Hf₈NiCo₃ [P4/mmm], (001) plane strained biaxially by +0.75% / DFT-r2SCAN / net magnetic moment: 0.29 μB/atom
MgMnSi [P4/nmm], uniaxial strain ε = -1.2% along [001] / rVV10 / net magnetic moment: 0.55 μB/atom
PtV₂Ge₄ [R3̄m] / DFT-r2SCAN / net magnetic moment: 0.50 μB/atom
Y₃CoZn₂ [P4/mmm], pressurized to 1 GPa / PBEsol+SOC / net magnetic moment: 0.06 μB/atom
UNi₂Si₂ [P4/nmm] / DFT-PBEsol / net magnetic moment: 0.31 μB/atom
MnFePtNi [Pmmm], at 1.5 GPa / DFT-PBEsol / net magnetic moment: 0.00 μB/atom
Ce₂Ir₃PdSi₄ [P4̄m2] / HSEsol / net magnetic moment: 0.19 μB/atom
VWS₂Se₂ [P3̄m1] / DFT (LDA) / net magnetic moment: 0.03 μB/atom
MnCo₇ [P6̄m2] / DFT-HSE06 (remark: doubtful: it relaxed to a cell whose proportions differ from the given one's by over 8%) / net magnetic moment: 2.32 μB/atom
CoNi₂Ge [P4/mmm] / optB88-vdW+SOC / net magnetic moment: 0.24 μB/atom
FePdNi [Amm2] / DFT-r2SCAN / net magnetic moment: 1.37 μB/atom
BaSrTiRuO6 [F-43m], +4.5% uniaxial strain along [111] / DFT-HSE06 / net magnetic moment: 0.20 μB/atom
Ni7Pt2 [P-31m] / DFT-PBEsol / net magnetic moment: 0.55 μB/atom
Fe₃PdNi₁₂ [P4/mmm] / BEEF-vdW / net magnetic moment: 1.01 μB/atom
LaCoSn [P4/nmm] / DFT-r2SCAN / net magnetic moment: 0.58 μB/atom
Ni₉ZnSb₂ [P4/mmm] / vdW-DF2 / net magnetic moment: 0.03 μB/atom
CeSn [I4₁/amd] / PBEsol+SOC / net magnetic moment: 0.24 μB/atom
MnPtNi₂ [P4/mmm], in the MnPtPd₂ lattice / HSE03 / net magnetic moment: 1.61 μB/atom
Sc₅Co₄Ga [P4/mmm] / DFT-r2SCAN / net magnetic moment: 0.16 μB/atom
Fe₁₃Ge₃ [Pm3̄m], uniaxial strain ε = -1.5% along [111] / DFT-r2SCAN / net magnetic moment: 1.92 μB/atom
Fe₂Pt [P3̄m1] / optB86b-vdW / net magnetic moment: 2.01 μB/atom
CuF₂ [Pa3̄] / DFT-PBEsol / net magnetic moment: 0.33 μB/atom
Co3AlCu3 [Imm2] / v2-sregTM / net magnetic moment: 0.68 μB/atom
AgFeO₂ [P6₃/mmc], all spins aligned parallel / DFT-PBEsol / net magnetic moment: 0.26 μB/atom